DFT results

At the r²SCAN with semicore states level, an O atom (bonded to 1 Ga and 2 Zn at 1.80 to 1.95 Å) in a-InGaZnO4 (cooling rate 3 K/ps) (pristine structure from quench run 1) (remark: such values missed their lab check; a learned potential made the glass) shows an oxygen-17 quadrupolar coupling C_Q of 2.78 MHz.

According to LAK on r²SCAN geometries, an O atom (bonded to 1 In, 2 Ga and 1 Zn; to 2 In and 2 Ga without the defect; 3.55 Å from the defect) at interstitial H (charge -1; as a hydroxyl; nearest metals Ga at 2.4 Å, Ga at 2.7 Å, In at 2.7 Å, Ga at 2.8 Å and Ga at 3.1 Å) in amorphous In-Ga-Zn-O (In:Ga:Zn = 2:1:1) (remark: such values missed their lab check; a learned potential made the glass; the structure isn't a minimum in HSE06; it may ionize in a larger cell; metals trap two of the electrons, and in HSE06 such forms are almost never as stable as charge +1; the sign means little, as η is near 1) has an oxygen-17 quadrupolar coupling C_Q of 3.63 MHz.